Simulation summary

LDA predicts that Br_{S} in Zn₅SSe₃Te (space group R3m) (1 in every 4 substituted) (remark: doubtful: it includes the strain energy of another functional's geometry) has a substitution energy of 1.30 eV.
r2SCAN+SOC predicts that Ga_{Au} in Hf₅Co₂Au (space group I4/mcm) (1 in every 4 substituted) has a substitution energy of 0.37 eV.
HSE06 gives Cl substituting for N (site 2 of 2) in orthorhombic MgSiN2 (space group Pna21) (1 in 16) (remark: doubtful) a substitution energy of 5.56 eV.
vdW-DF3-opt2 gives In substituting for Sn in IrSn2 (space group Fm-3m) (1 in 16) a substitution energy of 0.13 eV.
PET-MAD-S 1.6 (machine-learned potential) predicts that Mo_{Ta} in TaNbSi (space group Fmmm) (1 in every 12 substituted) has a substitution energy of 0.43 eV.
r2SCAN+rVV10 gives Au_{Co} in CoPd₂Al₃ (space group P4/mmm) (1 in every 4 substituted) a substitution energy of 0.52 eV.
PBEsol predicts that Zn_{Mn} in MnCo₂Sn (space group Fm-3m) (1 in every 8 substituted) has a substitution energy of 0.33 eV.
r2SCAN+rVV10 gives N_{O} (next to 1 P) in H₂MnPO₅ (space group C2/c) (1 in every 20 substituted) (remark: not the ground state; doubtful: it includes the strain energy of another functional's geometry) a substitution energy of 4.56 eV.